Computed values

When a Ga atom (with a share of the trapped electrons; neighbours O at 1.83, 1.83 and 1.96 Å; nearest metal In at 2.63 Å; 1.67 Å from the defect) at an O vacancy with one H 3.9 Å away (charge -1; as H on metal; the missing O was bonded to 1 In and 2 Ga; the metals nearest to the vacant site are In at 1.4 Å, Ga at 1.7 Å, Zn at 2.2 Å, Ga at 2.8 Å and Zn at 3.6 Å) in amorphous In-Ga-Zn oxide (In:Ga:Zn = 1:2:1) is calculated with LAK ΔSCF on r2SCAN geometries (remark: not checked against measurements; a learned potential made the glass; metals trap two of the electrons, and in HSE06 such forms are almost never as stable as charge +1; without the cell's charged background, about 0.2 eV higher per unit of positive charge), the core-level Ga 2p binding-energy shift (relative to its element's mean in the defect-free film) is -0.59 eV.

We ran LAK ΔSCF on r2SCAN geometries on a Ga atom (neighbours O at 1.82, 1.86 and 1.93 Å; H at 1.56 Å; nearest metal Zn at 2.84 Å; 1.56 Å from the defect) at an O vacancy holding one H (charge -1; as H on metal; the missing O was bonded to 1 In, 1 Ga and 1 Zn; nearest metals Ga at 1.8 Å, Zn at 2.5 Å, In at 2.6 Å, Zn at 3.0 Å and In at 3.5 Å) in amorphous In-Ga-Zn oxide (In:Ga:Zn = 4:2:3) (remark: not checked against measurements; a learned potential made the glass; it may ionize in a larger cell; metals trap two of the electrons, and in HSE06 such forms are almost never as stable as charge +1; without the cell's charged background, about 0.2 eV higher per unit of positive charge) and found that its core-level Ga 2p binding-energy shift (relative to its element's mean in the defect-free film) is 0.27 eV.

When a vacancy of N next to interstitial H in wurtzite GaN (P63mc) (charge +2, atom: Ga with 3 N at 1.88 Å, 2.3 Å from the defect) is calculated with r2SCAN ΔSCF (remark: such values missed their lab check, which had only other elements; the H fills the vacancy), the core-level Ga 2p binding-energy shift (relative to the perfect crystal) is 1.53 eV, the initial-state part of the Ga 2p shift (relative to the perfect crystal) is 1.62 eV and the final-state (screening) part of the Ga 2p shift (relative to the perfect crystal) is -0.09 eV.

When a Ga atom (with a share of the trapped electrons; neighbours O at 1.90, 1.94 and 1.95 Å; nearest metal Zn at 2.49 Å; 1.61 Å from the defect) at an O vacancy with one H 3.6 Å away (charge -1; as H on metal; the missing O was bonded to 3 In and 1 Ga; the metals nearest to the vacant site are Zn at 1.5 Å, Ga at 1.6 Å, In at 2.5 Å, Zn at 2.8 Å and Zn at 3.5 Å) in amorphous In-Ga-Zn oxide (In:Ga:Zn = 3:1:2) is calculated with r2SCAN ΔSCF (remark: not checked against measurements; a learned potential made the glass; it may ionize in a larger cell; metals trap two of the electrons, and in HSE06 such forms are almost never as stable as charge +1; without the cell's charged background, about 0.2 eV higher per unit of positive charge), the core-level Ga 2p binding-energy shift (relative to its element's mean in the defect-free film) is -0.49 eV.

We ran r2SCAN ΔSCF on a Ga atom (with a share of the trapped electrons; neighbours O at 1.87, 1.91 and 1.98 Å; nearest metal Zn at 2.37 Å; 2.91 Å from the defect) at interstitial H (charge -1; as a hydroxyl; nearest metals Zn at 2.3 Å, Zn at 2.4 Å, Zn at 2.4 Å, Zn at 2.7 Å and Ga at 2.9 Å) in amorphous Ga-Zn-O with Ga:Zn = 1:2 (remark: not checked against measurements; a learned potential made the glass; it may ionize in a larger cell; metals trap two of the electrons, and in HSE06 such forms are almost never as stable as charge +1; includes a lasting rearrangement of the glass; without the cell's charged background, about 0.2 eV higher per unit of positive charge) and found that its core-level Ga 2p binding-energy shift (relative to its element's mean in the defect-free film) is -0.84 eV.

When a Ga atom (with a share of the trapped electrons; neighbours O at 1.83, 1.87 and 1.89 Å; nearest metal Ga at 2.32 Å; 4.73 Å from the defect) at an O vacancy holding one H (charge -1; as H on metal; the missing O was bonded to 3 Ga; nearest metals Ga at 1.8 Å, Ga at 1.8 Å, Ga at 2.5 Å, Ga at 3.4 Å and Ga at 3.7 Å) in amorphous Ga-Zn-O with Ga:Zn = 5:1 is calculated with r2SCAN ΔSCF (remark: not checked against measurements; a learned potential made the glass; metals trap two of the electrons; without the cell's charged background, about 0.2 eV higher per unit of positive charge), the core-level Ga 2p binding-energy shift (relative to its element's mean in the defect-free film) is -1.12 eV.

We ran HSE06 ΔSCF on r2SCAN geometries on the nearest metal to an H on metal at an O vacancy holding two H (charge 0) in amorphous Ga-Zn-O with Ga:Zn = 1:1 (remark: not checked against measurements; a learned potential made the glass; some sites include a lasting rearrangement of the glass) and found that its core-level Ga 2p binding-energy shift (relative to its element's mean in the defect-free film, mean over 9 sites where that is Ga) is -0.02 eV, its core-level Ga 2p binding-energy shift (relative to its element's mean in the defect-free film, lowest of 9 sites where that is Ga) is -0.64 eV, its core-level Ga 2p binding-energy shift (relative to its element's mean in the defect-free film, highest of 9 sites where that is Ga) is 0.40 eV, its scatter (1σ) of the core-level Ga 2p binding-energy shift (over 9 sites where that is Ga) is 0.37 eV, its core-level Ga 2p binding-energy shift (relative to its element's mean in the defect-free film, mean over the 6 sites where it's bonded to 3 O and 1 H) is -0.15 eV and its core-level Ga 2p binding-energy shift (relative to its element's mean in the defect-free film, mean over the 3 sites where it's bonded to 4 O and 1 H) is 0.24 eV.

We ran LAK ΔSCF on r2SCAN geometries on the nearest metal to an H on metal at an O vacancy holding one H (charge +1) in a-InGaZnO$_4$ at a low density of 4.75 g/cm³ (remark: not checked against measurements; a learned potential made the glass; without the cell's charged background, about 0.2 eV higher per unit of positive charge; some sites include a lasting rearrangement of the glass) and found that its core-level Ga 2p binding-energy shift (relative to its element's mean in the defect-free film, mean over 13 sites where that is Ga) is 0.34 eV, its core-level Ga 2p binding-energy shift (relative to its element's mean in the defect-free film, lowest of 13 sites where that is Ga) is -0.09 eV and its core-level Ga 2p binding-energy shift (relative to its element's mean in the defect-free film, highest of 13 sites where that is Ga) is 0.94 eV.